Computed values

r²SCAN predicts that Zr3Ni2In3 in P-62m has a V$_{zz}$(Zr) of 5.90 ×10²¹ V/m², an asymmetry parameter of the electric field gradient at Zr of 0.26, a magnitude of e²qQ/h at the Zr site of 25.1 MHz, a Zr NQR frequency ν$_{NQR}$ (highest line) of 7.44 MHz, a V$_{zz}$(Ni) of 1.42 ×10²¹ V/m² and an asymmetry parameter of the electric field gradient at Ni of 0.00.
r²SCAN predicts that tetragonal ScTaPt$_{6}$ in P4/mmm has a V$_{zz}$(Sc) of 0.54 ×10²¹ V/m², an asymmetry parameter of the electric field gradient at Sc of 0.00, a magnitude of e²qQ/h at the Sc site of 2.86 MHz, a Sc NQR frequency ν$_{NQR}$ (highest line) of 0.613 MHz, a V$_{zz}$(Ta) of -1.85 ×10²¹ V/m² and an asymmetry parameter of the electric field gradient at Ta of 0.00.